Calculated properties

According to optB86b-vdW, the GaSe/In₂Te₃ heterobilayer with polar α-In₂Se₃-type In₂Te₃ (30°-twisted 2×2-on-√3×√3 heterostructure, misfit strain in the polar layer, its octahedral side in contact, its dipole directed away from GaSe) (remark: not checked against measurements) has a CBO (GaSe CBM minus polar-layer CBM) of 1.132 eV and a lowest conduction-band energy of GaSe referred to the vacuum on the polar-layer side of the heterostructure of -3.000 eV.